compound; system; functional; remark; result
O vacancy close to the SiO₂/GaN interface for the two polar orientations of GaN; 0.7 Å into the amorphous SiO2 from interface 1, the Ga face, (0001), of GaN against SiO2; DFT-r2SCAN; "one site in one model; one charge is only metastable; includes a wider rearrangement of the stack; the same calculation in HSE06 missed its lab check"; ε(-1/-2) − E_VBM, GaN 3.31 eV
O vacancy close to the GaN(0001)/Al₂O₃ interface; 2.9 Å into the amorphous Al2O3 from interface 2, the N face, (000-1), of GaN against Al2O3, at a site bonded to 3 Al; TASK; "one site in one model; includes a wider rearrangement of the stack; a lower structure may be missing; the same calculation in HSE06 missed its lab check"; ε(+2/0) − E_VBM, GaN 1.25 eV
Si dangling bond (backed by three N) with P in place of the Si near the interface of Si3N4 on the polar faces of GaN; 1.0 Å into the amorphous Si3N4 from interface 2, the N face, (000-1), of GaN against Si3N4; TASK; "one site in one model; the glass itself may hold the carrier; a nearby site is lower; a lower state of another sort isn't counted; the same calculation in HSE06 missed its lab check"; ε(+2/0) − E_VBM, GaN 0.91 eV
N vacancy with added H near the interface of pseudomorphic Al0.25Ga0.75N on GaN(0001); 1.6 Å into the GaN from interface 1, the Ga face, (0001), of GaN against Al0.25Ga0.75N; DFT-r2SCAN; "one site in one model; a metastable level in HSE06; its depth differs with its charge; the same calculation in HSE06 missed its lab check"; ε(+1/0) − E_VBM, GaN 1.48 eV